Simulation summary

compound; system; method; remark; thermochemical threshold energy at 0 K [eV]
Br-loss channel forming IrBr2⁻ in DEA to gaseous IrBr3; -; PBE0-D3(BJ)//ωB97X-D3(BJ); not checked against measurements; -0.87
gas-phase ion-pair formation e⁻ + Si(OtBu)3 → Si(OtBu)2⁺ + OtBu⁻ + e⁻; -; PBE0-D3(BJ)//ωB97X-D3(BJ); not checked against measurements; 9.02
gas-phase EI fragmentation SnF3Br + e⁻ → [SnF3]⁺ + Br + 2e⁻; -; r2SCAN-D4//ωB97X-D3(BJ); not checked against measurements; 13.22
electron attachment to an isolated GeCl3(O2CH) molecule with dissociation into neutral GeCl3 and the O2CH⁻ anion; -; r2SCAN-D4//ωB97X-D3(BJ); not checked against measurements; 0.20
gas-phase EI fragmentation CH3F + e⁻ → [CH3]⁺ + F + 2e⁻; -; CCSD(T)//ωB97X-D3(BJ); -; 14.48
the gas-phase dissociative ionization e⁻ + BMe2(OMe) → BMe2⁺ + OCH3 + 2 e⁻; -; PBE0-D3(BJ)//ωB97X-D3(BJ); not checked against measurements; 11.66
SF2 + Br⁻ channel of DEA to gaseous SF2Br; -; ωB97M-V//ωB97X-D3(BJ); not checked against measurements; -2.79
the gas-phase dissociative ionization e⁻ + InHMe → InMe + H⁺ + 2 e⁻; -; PBE0-D3(BJ)//ωB97X-D3(BJ); not checked against measurements; 15.01
the gas-phase dissociative electron attachment e⁻ + Zn(Me-amd) → Zn + Me-amd⁻; Me-amd: N,N'-dimethylacetamidinato; PBE0-D3(BJ)//ωB97X-D3(BJ); not checked against measurements; -0.41
Co(CO)2 + I⁻ channel of DEA to gaseous CoI(CO)2; -; r2SCAN-D4//ωB97X-D3(BJ); "not checked against measurements; the double hybrid and the other functionals disagree"; -0.26
the gas-phase ion-pair formation e⁻ + RuF2(NH2) → RuF2⁻ + NH2⁺ + e⁻; -; CCSD(T)//ωB97X-D3(BJ); "not checked against measurements; a ground state's spin is unsure"; 11.18
electron attachment to an isolated Si(SiH3)2 molecule with dissociation into neutral Si(SiH3) and the SiH3⁻ anion; -; B2GP-PLYP-D3(BJ)//ωB97X-D3(BJ); not checked against measurements; 1.40
F-loss channel forming OsF2⁻ in DEA to gaseous OsF3; -; B2GP-PLYP-D3(BJ)//ωB97X-D3(BJ); not checked against measurements; 1.30
the gas-phase dissociative ionization e⁻ + BH2(OiPr) → BH(OiPr) + H⁺ + 2 e⁻; -; CCSD(T)//ωB97X-D3(BJ); not checked against measurements; 18.03
the gas-phase ion-pair formation e⁻ + Ta(tBu)F4 → Ta(tBu)F3⁺ (rearranged) + F⁻ + e⁻; -; PBE0-D3(BJ)//ωB97X-D3(BJ); not checked against measurements; 9.16
the gas-phase dissociative electron attachment e⁻ + SiH3(OAc) → SiH2(OAc)⁻ + H; -; ωB97M-V//ωB97X-D3(BJ); not checked against measurements; 2.21
gas-phase dissociative ionization e⁻ + ZnMe(nBu) → Zn(nBu)⁺ + CH3 + 2 e⁻; -; B2GP-PLYP-D3(BJ)//ωB97X-D3(BJ); not checked against measurements; 9.78
gas-phase dissociative electron attachment e⁻ + GaBr3(PMe3) → GaBr3⁻ + PMe3; -; r2SCAN-D4//ωB97X-D3(BJ); not checked against measurements; -0.54
electron-induced loss of a singly charged oxygen cation from gas-phase WO2Cl2 leaving neutral WOCl2 and 2 free electrons; -; CCSD(T)//ωB97X-D3(BJ); "not checked against measurements; a large triples correction; a ground state's spin is unsure"; 20.60
the gas-phase dissociative electron attachment e⁻ + ReO2Cl → ReO2 + Cl⁻; -; PBE0-D3(BJ)//ωB97X-D3(BJ); not checked against measurements; 1.15
GeCl2(OCH2CF3) + Cl⁻ channel of DEA to gaseous GeCl3(OCH2CF3); -; B2GP-PLYP-D3(BJ)//ωB97X-D3(BJ); not checked against measurements; 0.28
the gas-phase dissociative ionization e⁻ + SiH(vinyl) → SiH + C2H3⁺ + 2 e⁻; -; ωB97M-V//ωB97X-D3(BJ); not checked against measurements; 12.12
gas-phase ion-pair formation e⁻ + Zr(NEtMe)2 → Zr(NEtMe)⁻ + NEtMe⁺ (rearranged) + e⁻; -; PBE0-D3(BJ)//ωB97X-D3(BJ); "not checked against measurements; a ground state's spin is unsure"; 8.60
gas-phase ion-pair formation e⁻ + AsH2(NEt2) → AsH(NEt2)⁺ + H⁻ + e⁻; -; r2SCAN-D4//ωB97X-D3(BJ); not checked against measurements; 8.62